{"compound": "Nb2CN", "space_group": "Imm2", "method": "RPA@r²SCAN", "formation energy per atom [eV atom⁻¹]": -0.7}
{"compound": "CaC6", "space_group": "R-3m", "system": "(10-10) surface, 5.0 Å film", "method": "DFT-r2SCAN", "mean nearest-neighbour distance [angstrom]": 1.539, "film thickness t from the outermost nuclear positions [angstrom]": 5.506, "minimum interatomic distance [angstrom]": 1.288}
{"compound": "In4AlPAs4", "space_group": "I-4m2", "system": "(100) slab, 6.3 Å thick layer", "method": "PET-MAD-S 1.6 (machine-learned potential)", "surface energy γ [J/m2]": 0.7}
{"compound": "Au5In2 intermetallic", "space_group": "C2/c", "system": "(100) slab, 13.1 Å thick layer", "method": "DFT-HSE06", "remark": "doubtful", "density of states N(E) averaged over approximately E_F ± 0.2 eV [states/eV per atom]": 0.279}
{"compound": "silver telluride (Ag2Te3)", "space_group": "Immm", "system": "(001) slab, 14.9 Å thick layer", "method": "MS-B86bl", "density of states N(E) averaged over approximately E_F ± 0.2 eV [states/eV per atom]": 0.304}
{"compound": "In2Sn7 intermetallic", "space_group": "P-31m", "method": "DFT-PBEsol", "density of states N(E) averaged over approximately E_F ± 0.2 eV [states/eV per atom]": 0.459}
{"compound": "scandium hafnium germanide (Sc2HfGe2)", "space_group": "P4/mbm", "system": "(100) slab, 3.6 Å thick layer", "method": "HSEsol", "E_vac − E_F [eV]": 3.6}
{"compound": "strontium lanthanum palladium arsenide (SrLaPd2As2)", "space_group": "P-3m1", "system": "sodium replacing strontium (NaSr), 1 of 4 replaced", "method": "SevenNet-l3i5 (machine-learned potential)", "ΔE_sub [eV]": 1.9}